Simulation summary

Calculations on the recoil ejection of Ti from the surface of initially bare TiN(100), with N replaced by 3 F at 1.4 per nm² (out-of-plane outward kick to Ti, recoil energy 9.235 eV, surface bonds 4 Ti-N and 1 Ti-F, 2.04 Å below the highest atom, 0.71 nm² cell, T 0 K, one MD run) with r2SCAN molecular dynamics yield a rise of the Ti (at 8.86 fs) of 0.53 Å, a rise of the Ti (at 18.52 fs) of 1.06 Å, a rise of the Ti (at 27.3 fs) of 1.51 Å, a rise of the Ti (at 39.45 fs) of 2.04 Å, a rise of the Ti (at 54.19 fs) of 2.57 Å and a rise of the Ti (at 68.17 fs) of 3.00 Å.